Simulation summary

orthorhombic MoSnRbF6 [Imma] by r2SCAN+U => electron effective mass along a 0.77 m_e, conduction-band effective mass along c 0.89 m_e, me*[010] 1.1 m_e
V4SiTe4 [Pbam] by r2SCAN+rVV10 => PDOS(EF) of vanadium 3d orbitals per eV per atom of V 0.40, PDOS(EF) of silicon 3p orbitals per eV per atom of Si 0.005, PDOS(EF) of tellurium 5s orbitals per eV per atom of Te 0.001, PDOS(EF) of tellurium 5p orbitals per eV per atom of Te 0.27
hexagonal Ga2Co3La [P6/mmm] by r2SCAN => unscreened free-carrier plasma energy ħω_p 2.79 eV, minimum principal-axis bare plasma energy ħω_p,min 2.41 eV, first (lowest) plasmon energy 14.32 eV, Q_LSP (−ε′/ε″) at 633 nm 0.04, solar absorptance αs (opaque) 43 %, visible transmittance T_vis at a film thickness of 10 nm 22 %
tetragonal Al8Cu4Lu [I4/mmm] by r2SCAN => average Lu Bader charge 1.45 e, average Cu Bader charge -1.55 e, average Al Bader charge 0.60 e
monoclinic Ni5Pr2B4 [C2/m] by r2SCAN => single-crystal elastic constant C44 67.6 GPa, single-crystal elastic constant C55 50.3 GPa, single-crystal elastic constant C66 111 GPa, single-crystal elastic constant C15 23.3 GPa, single-crystal elastic constant C25 -9.4 GPa, single-crystal elastic constant C35 2.1 GPa
orthorhombic Sr3H5Cl [Cmcm] by r2SCAN => mh* (∥ a) 0.52 m_e, m*h,∥c 0.55 m_e, b-axis hole effective mass 20 m_e
rhombohedral NpNBr [R-3m] by r2SCAN+rVV10 => energy above the ground-state hull 48 meV/atom, cohesive energy per atom 5.51 eV per atom, calculated density 8.56 g cm⁻³, E_form (SOC) -1.792 eV per atom
hexagonal AlCo3Sc2 [P6_3/mmc] by r2SCAN => interband imaginary permittivity ε″ at 3 eV 11, interband imaginary permittivity ε″ at 5 eV 7.0
orthorhombic Al2PdY [Cmcm] by r2SCAN => bulk modulus K 95 GPa
tetragonal SnPd9Sc2 [P4/mmm] by r2SCAN => DOS(EF) 0.48 per eV per atom
CrNiPt2 [P4/mmm] by r2SCAN => C_abs/V of a small sphere in water (400–700 nm) 10 μm²/μm³, C_abs/V of a small sphere in water (700–1350 nm) 4.3 μm²/μm³
Zr2CS MAX phase by r2SCAN => unscreened free-carrier plasma energy ħω_p 3.27 eV, minimum principal-axis bare plasma energy ħω_p,min 2.42 eV, first (lowest) plasmon energy 20.86 eV, solar absorptance αs (opaque) 47 %, visible transmittance T_vis at a film thickness of 10 nm 40 %, width of the hyperbolic region 0.00 eV
tetragonal IrSrSi3 [I4mm] by r2SCAN => DOS(EF) 0.35 per eV per atom
orthorhombic In2ZnLa [Cmcm] by r2SCAN => Zn–In nearest-neighbor distance 2.88 angstrom, La–In nearest-neighbor distance 3.27 angstrom
orthorhombic Al2GaRhSc3Si2 [Amm2] by r2SCAN => spectral reflectance R(λ) at 450 nm 52 %, spectral reflectance R(λ) at 550 nm 46 %, spectral reflectance R(λ) at 633 nm 50 %, spectral reflectance R(λ) at 650 nm 50 %
monoclinic In2Cu2TeS3 [C2] by r2SCAN => single-crystal elastic constant C46 0.4 GPa
tetragonal Pt2Ni2GeSi [P4mm] by r2SCAN => perceptual lightness L* 76, CIE a* 1, CIELAB b* 5, C*ab 5
La6Ge2PS3 [C2/m] by r2SCAN+rVV10 => occupied Ge 4p band center relative to the Fermi level -1.12 eV, per-atom electron population of the occupied P(3p) states 3.8, occupied P 3p band center relative to the Fermi level -2.37 eV, per-atom electron population of the occupied S(3p) states 4.6, occupied S 3p band center relative to the Fermi level -4.08 eV
tetragonal PdRh3Y2Ge4 [P-4m2] by r2SCAN => unscreened free-carrier plasma energy ħω_p 4.05 eV, minimum principal-axis bare plasma energy ħω_p,min 2.53 eV, first (lowest) plasmon energy 17.06 eV, Q_LSP (−ε′/ε″) at 633 nm 0.35, solar absorptance αs (opaque) 40 %, visible transmittance T_vis at a film thickness of 10 nm 38 %
RuMo2Se4 [P-1] by r2SCAN => average Ru Bader charge 0.21 e, average Mo Bader charge 1.01 e, average Se Bader charge -0.56 e
HfVAs [Pnma] by r2SCAN => calculated Eg (with SOC) 0.00 eV
monoclinic PdFeBr6 [C2/m] by r2SCAN+U+rVV10 => me* 0.89 m_e
monoclinic GaKS2 [C2/c] by r2SCAN => Ga–S nearest-neighbor distance 2.27 angstrom, K–S nearest-neighbor distance 3.19 angstrom
orthorhombic Al4RhCa [Pmma] by r2SCAN => single-crystal elastic constant C11 140 GPa, single-crystal elastic constant C12 70.3 GPa, single-crystal elastic constant C13 44.5 GPa, single-crystal elastic constant C22 150 GPa, single-crystal elastic constant C23 51.4 GPa, single-crystal elastic constant C33 136 GPa
tetragonal InWRh2 [P4/mmm] by r2SCAN => DOS(EF) 0.48 per eV per atom
monoclinic GaTi8Ge2 [C2/m] by r2SCAN => Ti–Ge nearest-neighbor distance 2.64 angstrom, NN Ti–Ti separation 2.71 angstrom, Ti–Ga nearest-neighbor distance 2.80 angstrom
monoclinic NpScLi2Se4 [P2/m] by r2SCAN => per-atom electron population of the occupied Sc(3d) states 1.6, per-atom electron population of the occupied Np(6d) states 2.1, per-atom electron population of the occupied Np(5f) states 4.2, DOS-weighted average of E − E_VBM over occupied Np 5f states -0.87 eV, per-atom electron population of the occupied Se(4p) states 4.8, DOS-weighted average of E − E_VBM over occupied Se 4p states -3.35 eV
tetragonal CrLi6Br8 [I4/mmm] by r2SCAN+U => hole effective mass in the ab plane 4.0 m_e, m*h,∥c 1.6 m_e
trigonal SnCr2Rb3Br9 [P-3m1] by r2SCAN+U+rVV10 => Cr spin moment magnitude (with SOC) 3.69 μ_B, total spin mag. moment incl. SO coupling 8.00 μB per formula unit
cubic Co21B6Sb2 [Fm-3m] by r2SCAN => per-atom electron population of the occupied Sb(5p) states 3.5, occupied Sb 5p band center relative to the Fermi level -5.29 eV
Co6Ge2C [P4/mmm] by HSE06 => calculated band-gap energy 0.00 eV
monoclinic RuTi2S4 [C2/m] by r2SCAN => average volume of titanium atoms by Bader partitioning 9.2 Å^3, average volume of ruthenium atoms by Bader partitioning 13.8 Å^3, average volume of sulfur atoms by Bader partitioning 20.5 Å^3